DFT results

formula & case & method & remark & longest Ga–Se bond distance at the 6-coordinate Ga site [Å] \\
\hline
an α-In2Se3-type monolayer of Ga2SSe2 (Se-Ga-S-Ga-Se from the bottom) & uniform polarization reversal at fixed lattice, at the transition state & r2SCAN+rVV10 & not checked against measurements & 2.48 \\